First-principles data

We ran r2SCAN on an O atom (bonded to 1 In, 1 Ga and 1 Zn; 2.42 Å from the defect) at interstitial H (charge +1; as a hydroxyl; nearest metals Ga at 2.6 Å, In at 2.6 Å, Zn at 2.6 Å, Zn at 2.9 Å and Ga at 3.2 Å) in glassy InGaZnO₄ (remark: such values missed their lab check; a learned potential made the glass; includes a lasting rearrangement of the glass) and found that its nuclear quadrupole coupling constant C_Q of ¹⁷O is 5.41 MHz and its EFG asymmetry parameter η is 0.28.
When the gas-phase reaction B(nPr)Cl2 → BHCl2 + propene is calculated with transition-state theory on ωB97M(2)//PBE0-D3(BJ) (remark: not checked against measurements), the log10[k∞(200 °C)/s⁻¹] is -5.3, the log10[k∞(300 °C)/s⁻¹] is -2.0 and the log10[k∞(400 °C)/s⁻¹] is 0.2.
When fluorine substituting for oxygen in amorphous indium gallium oxide with In:Ga = 1:2 (oxygen position formerly bound to gallium (1.83 Å) and indium (2.06, 2.15 Å), electron chemical potential at the CBM, atomic references ½F₂ and ½O₂) is calculated with DD-PBE0 (remark: a learned potential made the glass; not checked against measurements; one site in one model), the E_form, charge state +1 is 0.33 eV and the E_form, charge state -1 is -0.49 eV.
We ran transition-state theory on HSE06-D3(BJ)//r2SCAN+rVV10 with a ωB97M-V cluster correction on the etch step (*Si)3Si• + COF2(g) → (*Si)3SiF + COF(g) (the dangling bond taking F from COF2) on Si(111), with one F on each top Si atom (1.15 nm² cell) (remark: r2SCAN+rVV10 missed its lab check on barriers; semilocal DFT tends to lower or remove radicals' barriers) and found that its base-10 logarithm of the forward rate per unoccupied site in s⁻¹, from the gas at 1 Torr, 25 °C is -19.4, its base-10 logarithm of the forward rate per unoccupied site in s⁻¹, from the gas at 1 Torr, 250 °C is -9.7, its base-10 logarithm of the forward rate per unoccupied site in s⁻¹, from the gas at 1 Torr, 600 °C is -4.3, its log10 k (k in s⁻¹) at 25 °C, starting from the adsorbed state is -12.4 and its log10 k (k in s⁻¹) at 250 °C, starting from the adsorbed state is -1.4.
We ran r2SCAN+rVV10//rev-vdW-DF2 on the reaction SiHF2* → SiHF* + F* on Mo(321) (remark: the same calculation in rev-vdW-DF2 missed its lab check) and found that its activation barrier relative to the adsorbed reactant is 0.39 eV.
When the reaction Sc(acac)3* + H* → Sc(acac)2* + Hacac* on Al/Sc-terminated Al3Sc(111) (Hacac: acetylacetone (enol), acac: acetylacetonate) is calculated with harmonic transition-state theory on rev-vdW-DF2 (remark: this method missed its lab check on barriers; DFT didn't follow the whole path), the log10 of the forward rate constant in site⁻¹ s⁻¹ at 200 °C and unit coverages is -7.5, the log10 of the forward rate constant in site⁻¹ s⁻¹ at 300 °C and unit coverages is -3.8, the log10 of the forward rate constant in site⁻¹ s⁻¹ at 400 °C and unit coverages is -1.2 and the log10 of the reverse rate constant in s⁻¹ at 300 °C, per site at unit coverages is 7.6.
When the aqueous cleavage of the Si-O bond of SiH3-OSiH3 (a cluster model of hydrogen silsesquioxane) by F⁻ (3 further explicit waters, etchant at 1 mol/L, associative path) is calculated with DLPNO-CCSD(T)/CBS//B3LYP-D4 plus ωB97M-V/SMD solvation (remark: this method missed its lab check; the change with temperature is unreliable; rough, as its top isn't a saddle), the lg(k/s⁻¹) per bond from Eyring theory at 80 °C and c(etchant) = 1 mol/L is 1.1.
When Pca2₁ HfO₂ with 12.5% La on cation sites, compensated by vacancies on 3.12% of O sites ((001) film with εxx = εyy = 0% in the film plane, one quasirandom Hf₂₈La₄O₆₂ supercell, monodomain, index 1 for the long axis, index 3 for the polarization direction relative to fluorite) is calculated with LDA (remark: not checked against measurements), the elastic modulus C11 is 338 GPa, the elastic modulus C22 is 367 GPa, the elastic modulus C33 is 387 GPa, the elastic modulus C23 is 140 GPa, the elastic modulus C13 is 131 GPa and the elastic modulus C12 is 144 GPa.
We ran r2SCAN+rVV10 on one H2O molecule in amorphous SiCN:H dielectric whose H atomic fraction is 39% (represented by Si₃₆N₂₂C₂₈H₅₄) (one cell's bottleneck site, center-to-nearest-atom distance 1.94 Å in the unperturbed glass, closest contact pair H/H at 1.90 Å, evaluated at the saddle point) (remark: the glass is a bond-switching model; for the intact gas, which may also react with the glass) and found that its 7th highest harmonic frequency from the guest-only partial Hessian is 200 cm⁻¹ and its 8th highest harmonic frequency from the guest-only partial Hessian is 170 cm⁻¹.
When the reaction Al-O + H2S → Al-SH + H-O of one molecule with one Al-O bond in Al₂O₃ with an amorphous structure (site-averaged over 3 representative bonds) is calculated with r2SCAN+rVV10 (remark: this method missed its lab check on reaction energies; a learned potential made the glass; the search is unsure in glasses with a metal; many such bonds gave no path; at some sites the attacked bond doesn't fully break; at some sites it includes a lasting rearrangement of the glass), the net reaction energy E_rxn (reference: molecule in vacuum and empty glass matrix, negative values favorable) is 3.22 eV.
When the dissociative (e,2e) reaction of gas-phase GeF₂ leading to neutral GeF and the F⁺ ion is calculated with ωB97M-V//ωB97X-D3(BJ) (remark: not checked against measurements), the minimum energy thermochemically required for the reaction at 0 K is 23.07 eV.
We ran rev-vdW-DF2 on scission of surface-bound Rh(C₂H₅)F into surface-bound RhF and C₂H₅ on the Al/Rh termination of RhAl(110) (remark: this method puts whole depositions too far uphill) and found that its reaction energy relative to isolated adsorbed species, without coadsorbate interactions is 0.68 eV.
When a surface Ru atom (bonded to H and 9 Ru, and to Si of the adsorbate; 0.1 Å above the adsorbate-free surface's top heavy atom; one of 2 alike) beside reacted SiH3(NEt2) (split into C4H10NSi (on Ru) and 3 × H (on Ru)) on clean Ru(0001) (surface coverage 0.99 nm⁻²) is calculated with r2SCAN on r2SCAN+rVV10 geometries (remark: other products may be lower), the ground-state q_Bader(Ru) is -0.24 e and the QTAIM charge of Ru in the presence of the core hole, including the hole's charge is -0.52 e.
When P21/c-phase Hf₀.₅Zr₀.₅O₂ with 6.25% of cation sites Y, 6.25% of cation sites Ga and 3.12% of O sites vacant to compensate charge (0 GPa, Hf₁₄Zr₁₄Y₂Ga₂O₆₂ quasirandom supercell, single configuration) is calculated with PBEsol (remark: not checked against measurements), the ⟨ε∞⟩ is 4.97.
When a free-standing (011) film of 8 cation layers cut from antipolar orthorhombic (Pbca) HfO2 (indexed on a 10.0 × 5.2 × 5.0 Å cell, with 3 H2O taken up on each face per 72 Å² cell) is calculated with one-shot HSE06 on r2SCAN+rVV10 orbitals and geometries (remark: not checked against measurements; sensitive to the arrangement of H; the k-mesh can miss a band edge), the mean ionization potential (IP) of the top and bottom surfaces is 7.59 eV, the electron affinity averaged over both surfaces is 1.54 eV and the calculated band gap (counting any surface states) is 6.05 eV.
When a C atom occupying an O lattice site in hexagonal La₂O₃ (P3̄m1, No. 164) (Wyckoff site 1a, neighbours La: 6, O: 6, mean distance 2.94 Å, each chemical potential equal to the energy per atom of the pure element) is calculated with HSE06 (remark: not checked against measurements), the E_f(q = -1, EF = E_VBM) is 11.30 eV and the E_f(q = -2, EF = E_VBM) is 14.93 eV.